Simulation summary

In2ScAgPd2 in I4mm by OFR2 (remark: doubtful: it includes the strain energy of another functional's geometry) → formation energy -0.50 eV/atom
monoclinic Cr₃ScW₂ in Cm by PET-OMat-S (machine-learned potential) → formation energy 0.23 eV/atom
monoclinic Li₆NbO₈Ta in Pm by DFT-r2SCAN → formation energy -2.69 eV/atom
monoclinic AgAu₄ in C2/m by DFT-HSE06 (remark: doubtful: it includes the strain energy of another functional's geometry) → formation energy -0.03 eV/atom
Zr6Ti12O in R-3m by DFT-PBEsol → formation energy -0.27 eV/atom
monoclinic IrLaO₅ in C2/c by DFT-r2SCAN → formation energy -1.64 eV/atom
monoclinic Al₃AsBP₃ in Cm by PET-MAD-S 1.6 (machine-learned potential) → formation energy -0.49 eV/atom
tetragonal CuTi₄Zn in P4/mmm by MACE-MPA-0 (machine-learned potential) → formation energy -0.14 eV/atom